PBEsol+DMFT gives Nb2CSTe (Cm, monoclinic) a largest local d moment surviving at long times in the paramagnet of 0.070 μ_B, a max. instantaneous d moment of 1.691 μ_B and a quasiparticle mass renormalization of 1.058.
PBEsol+DMFT predicts that PtSnV2S8 (P3m1, trigonal) has a largest local d moment surviving at long times in the paramagnet of 0.941 μ_B, a max. instantaneous d moment of 1.957 μ_B and a quasiparticle mass renormalization of 1.747.